When the reaction Si-CH3 + H2O → Si-OH + CH4 of one molecule with one Si-CH3 bond in organosilicate glass (SiCOH) with two methyl groups to three Si (modelled as Si27C18O45H54) (at one 1.84 Å bond picked as typical, with the attacked Si bonded to 3 O and 1 C, and the leaving C to 3 H and 1 Si at angles of 110°, 111° and 111° to the bond, with the molecule beside it, before it reacts) is calculated with r2SCAN+rVV10 (remark: the glass is a bond-switching model), the distance from the attacked Si to the leaving C is 1.85 Å, the distance from the attacked Si to the molecule's O is 5.21 Å, the distance from the molecule's O to the transferred H is 0.97 Å and the distance from the leaving C to the transferred H is 3.91 Å. We ran r2SCAN+rVV10 on the reaction Si-C + H2 → Si-H + H-C of one molecule with one Si-C bond in a-SiBCN containing 8 at.% H (Si28B24N54C8H10 cell) (product configuration for scission of one 1.9 Å bond selected as typical, originally with 2 N and 2 C on the attacked Si and 2 B and 2 Si on the outgoing C, whose other bonds lay at 95°, 115° and 130° to it) (remark: the glass is a bond-switching model) and found that its distance from the attacked Si to the leaving C is 2.87 Å, its distance from the attacked Si to the molecule's attacking H is 1.45 Å, its distance from the molecule's attacking H to the transferred H is 3.30 Å and its distance from the leaving C to the transferred H is 1.09 Å. When the reaction Si-C + HF → Si-F + H-C of one molecule with one Si-C bond in hydrogenated amorphous silicon carbonitride (SiCN:H) with 39% H (modelled as Si36N22C28H54) (at one 1.89 Å bond picked as typical, with the attacked Si bonded to 3 N and 1 C, and the leaving C to 2 H and 2 Si at angles of 107°, 110° and 115° to the bond, with the molecule beside it, before it reacts) is calculated with r2SCAN+rVV10 (remark: the glass is a bond-switching model), the distance from the attacked Si to the leaving C is 1.88 Å, the distance from the attacked Si to the molecule's F is 3.12 Å, the distance from the molecule's F to the transferred H is 0.99 Å and the distance from the leaving C to the transferred H is 2.81 Å. We ran r2SCAN+rVV10 on the reaction Si-C + NH3 → Si-NH2 + H-C of one molecule with one Si-C bond in amorphous SiCN:H with a hydrogen content of 21 at.% (simulation cell Si46N32C26H28) (pre-reactive complex, one typical scissile bond (1.9 Å), attack at Si bearing 2 N and 2 C, leaving-group C attached to 2 H and 2 Si at 107°, 110° and 112° to the scissile bond) (remark: the glass is a bond-switching model; other bonds change too) and found that its distance from the attacked Si to the leaving C is 1.97 Å, its distance from the attacked Si to the molecule's N is 3.09 Å, its distance from the molecule's N to the transferred H is 1.01 Å and its distance from the leaving C to the transferred H is 1.72 Å.